Simulation summary

α-cristobalite SiO2(101) with 4.9 single silanols per nm², band of the Si-O stretch of OH bonded to Si (mixed with the bend of OH bonded to Si; motion of the slab's own bonds; 5 modes per cell) at the reacting site before the step O-SiMe3* + MoO2Cl2 → O-MoO2Cl* + SiMe3Cl (earlier: SiMe3(NMe2) binds at O-H and loses NMe2 as HNMe2), 1.6 nm² cell by PBEsol (remark: not checked against measurements) -> surface-normal component of the infrared intensity per cell 340 km/mol